{"compound": "FePd8Au3", "space_group": "P-1, #2", "method": "r2SCAN", "states at the Fermi level per eV per atom of its element (Fe 3d)": 0.51, "states at the Fermi level per eV per atom of its element (Pd 4d)": 0.58, "states at the Fermi level per eV per atom of its element (Au 5d)": 0.17}
{"compound": "Ca3Fe4P4", "space_group": "I-43m, #217", "method": "r2SCAN", "mean Bader basin volume (Ca) [Å³]": 13.4, "mean Bader basin volume (Fe) [Å³]": 12.2, "mean Bader basin volume (P) [Å³]": 23.5}
{"compound": "Sc4Rh2ZnGa", "space_group": "R-3m, #166", "method": "r2SCAN", "states at the Fermi level [per eV per atom]": 0.46}
{"compound": "La2YSe4", "space_group": "Cmcm", "method": "r²SCAN+rVV10", "permittivity at 633 nm (ε1)": 5.9, "permittivity at 633 nm (ε2)": 1.4}
{"compound": "C14H12Fe2N2O6", "space_group": "P21/c, #14", "method": "HSE06", "calculated band gap [eV]": 3.53}
{"compound": "B", "space_group": "Pnnm", "method": "r2SCAN", "formation energy [eV per atom]": 0.03, "lab value": "B (amorphous): formation enthalpy = 3.8 kJ/mol (298.15 K, relative to crystalline boron)"}
{"compound": "holmium hydride oxide", "space_group": "F-43m, #216", "method": "r2SCAN", "nearest neighbours (Ho–H) [Å]": 2.27, "nearest neighbours (Ho–O) [Å]": 2.27}
{"compound": "HfTiAuN", "space_group": "Cmcm, #63", "method": "r2SCAN", "resistivity times mean free path along worst axis [×10⁻¹⁶ Ω m²]": 40.7}